Computed values

compound, space group, functional, result
monoclinic Pd7Ni5, C2/m, GGA-PBEsol, density of states within about 0.4 eV of the Fermi level 1.466 states/eV per atom; spin polarisation near the Fermi level -54.17 %; largest spin moment on one atom 0.855 μB
orthorhombic YAlN2, Pna2_1, PET-OMat-S (machine-learned potential), shear modulus (Hill average) 54.47 GPa; Young's modulus (Hill average) 145.0 GPa; Poisson's ratio (Hill average) 0.331; longitudinal speed of sound in a polycrystal 7.091 km/s; transverse speed of sound in a polycrystal 3.562 km/s; elastic Debye temperature 494.4 K